The etch step (*Si)2(*SiF)Si• + SF4(g) → (*Si)2(*SiF)SiF + SF3(g) (the dangling bond taking F from SF4) on Si(100)-(2×1), with one F on each dimer atom (1.18 nm² cell) was studied in r2SCAN+rVV10 (remark: a structure isn't fully relaxed; its k-points omit Γ, so the gap may be too wide), where its highest occupied level of the slab (after the step, with any gaseous product gone, relative to vacuum) equals -6.77 eV and its lowest unoccupied level of the slab (after the step, with any gaseous product gone, relative to vacuum) equals -5.34 eV.
The etch step (*O)SiF3 + CH3F(g) → *OCH3 + SiF4(g) (CH3F breaking the last Si-O back bond; once the site has reacted with 1 HF) on (0001)-oriented α-quartz (SiO2) with surface fluorine at an areal density of 9.7 atoms/nm² (1.44 nm² surface cell) was studied in r2SCAN+rVV10 (remark: one edge is a state of the slab's back; other bonds change too), where its highest occupied level of the slab (after the step, with any gaseous product gone, relative to vacuum) equals -8.57 eV and its lowest unoccupied level of the slab (after the step, with any gaseous product gone, relative to vacuum) equals -2.41 eV.
The reaction Al-N-H* + Ti(NMe2)4 → Al-N-Ti(NMe2)3* + HNMe2 (next cycle's ligand exchange; following N-H* + AlMe3 → N-AlMe2* + CH4 and then N-AlMe2* + NH3 → N-AlMe(NH2)* + CH4 and then N-AlMe(NH2)* + NH3 → N-Al(NH2)2* + CH4; the grafted Al is bonded to one N and two NH2 of the surface) on β-Si3N4(0001) slab with 6.0 NH2 and 6.0 NH surface sites per nm² (1.50 nm² supercell) was studied in r2SCAN+rVV10, where its highest occupied level of the slab (before the step, relative to vacuum) equals -4.43 eV, its lowest unoccupied level of the slab (before the step, relative to vacuum) equals -0.80 eV and its change in the cell's outward dipole (at the transition state, from the surface before the step) equals -0.46 e Å.